First-principles data

CoCl2 + SiF2 → Co(SiClF2)Cl (insertion, gas phase) by ωB97M-V//ωB97X-D3(BJ) (remark: this method missed its lab check on transition metals' reaction enthalpies; a ground state's spin is unsure) => reaction enthalpy at 298 K -78.2 kJ/mol, Gibbs energy of reaction at 100 °C and 1 bar -25.0 kJ/mol, Gibbs energy of reaction at 200 °C and 1 bar -10.4 kJ/mol, Gibbs energy of reaction at 300 °C and 1 bar 4.0 kJ/mol, Gibbs energy of reaction at 400 °C and 1 bar 18.4 kJ/mol
a 5-atom Co cluster on α-cristobalite SiO2(101) with 2.4 OSiMe3 and 2.4 OH per nm² by r2SCAN+rVV10 (remark: this method missed its lab check; reactions weren't searched for, so a lower one may exist) => energy of a form that breaks surface bonds, relative to the lowest intact form -1.91 eV
MoP (P-6m2, hexagonal), iridium hopping between interstitial positions by RPBE on r2SCAN geometries (remark: not checked against measurements) => migration barrier (in all three dimensions) 1.85 eV, solution energy at the highest saddle (against bulk Ir) 7.13 eV
InGaZnO4 (amorphous, low density, 4.75 g/cm³), O vacancy holding one H (charge 0; as H on metal; the missing O was bonded to 3 In; nearest metals In at 1.8 Å, In at 2.0 Å, In at 2.2 Å, Zn at 3.1 Å and Zn at 3.3 Å) by LAK on r2SCAN geometries (remark: not checked against measurements; a learned potential made the glass; it may ionize in a larger cell; this form is never the stable one in HSE06) => standard deviation of the whole ESR pattern from In, Ga and H hyperfine splittings 301.8 mT, standard deviation of the whole ESR pattern from In, Ga and H hyperfine splittings (without the nucleus that adds most) 150.5 mT, participation ratio of the spin (as a share of a cell of about 170 atoms) 0.053